DFT results

Task: estimate the HISS result for the indium vacancy (V_In) close to the interface of arsenic-terminated In0.5Ga0.5As(001) with Al2O3 (5.4 Å into In0.5Ga0.5As from interface 2, lower As-terminated (001) In0.5Ga0.5As against Al2O3, site bonded to 4 As) (remark: one site in one model; a metastable level in HSE06; the defect moves or rebonds away from this site; the same calculation in HSE06 missed its lab check).
Answer: transition level above valence band of In0.5Ga0.5As (+3/+2) 0.21 eV, transition level above valence band of In0.5Ga0.5As (+2/+1) 0.11 eV and transition level above valence band of In0.5Ga0.5As (+1/0) 0.55 eV